Calculated properties

Compound, Symmetry, Case, Method, Strain normal to the (0001) plane [%]
rhombohedral Sb3Se2, "R-3m, no. 166", -2.4% equibiaxial strain in (0001), r2SCAN, 3.248
trigonal SiP, "P-3m1, no. 164", +1% equibiaxial strain in (0001), r2SCAN+D3(BJ), -0.906